The reaction Si-H + HCl → Si-Cl + H2 of one molecule with one Si-H bond in amorphous SiCN:H dielectric whose H atomic fraction is 39% (represented by Si₃₆N₂₂C₂₈H₅₄) (one representative scissile bond of 1.49 Å, first coordination shells: 2 H and 2 C around the attacked Si, 1 Si around the leaving H) was studied in transition-state theory on r2SCAN+rVV10 (remark: not checked against measurements; the glass is a bond-switching model; no tunnelling or back reaction), where its decadic logarithm of the kinetic prefactor in s⁻¹ with the zero-point vibrational term at 900 °C equals 12.8.
The reaction Si-CH3 + H2 → Si-H + CH4 of one molecule with one Si-CH3 bond in organosilicate glass (SiCOH) with two methyl groups to three Si (modelled as Si27C18O45H54) (at one 1.84 Å bond picked as typical, with the attacked Si bonded to 3 O and 1 C, and the leaving C to 3 H and 1 Si at angles of 110°, 110° and 111° to the bond) was studied in transition-state theory on r2SCAN+rVV10 (remark: not checked against measurements; the glass is a bond-switching model; other bonds change too; no tunnelling or back reaction), where its decadic logarithm of the kinetic prefactor in s⁻¹ with the zero-point vibrational term at 25 °C equals 8.6, its common logarithm of the rate constant in s⁻¹ at T = 400 °C, given a molecule neighboring the bond equals -14.3, its log10(r/s⁻¹) for the per-bond rate r at 400 °C and an equilibrium gas pressure of 1 bar equals -16.1, its decadic logarithm of the kinetic prefactor in s⁻¹ with the zero-point vibrational term at 400 °C equals 8.6, its common logarithm of the rate constant in s⁻¹ at T = 900 °C, given a molecule neighboring the bond equals -4.7 and its log10(r/s⁻¹) for the per-bond rate r at 900 °C and an equilibrium gas pressure of 1 bar equals -6.4.